Compound & Space group & System & Method & Remark & ¹⁷⁷Hf principal hyperfine coupling constant (smallest in magnitude) [MHz] & Hafnium-177 hyperfine interaction tensor eigenvalue with the middle absolute value [MHz] & Principal component of A(¹⁷⁷Hf) with the largest absolute value [MHz] \\
\hline
monoclinic HfO2 & P21/c & La on Hf's site next to W on Hf's site, charge -1, spin 1, about C1 symmetry, nucleus: Hf with 7 O at 2.04 to 2.24 Å, 3.49 Å from the atom with the most spin & HSE06 hybrid DFT & hardly checked against measurements for such a metal; the isotropic part lacks core polarization & 4.42 & 4.85 & 5.32 \\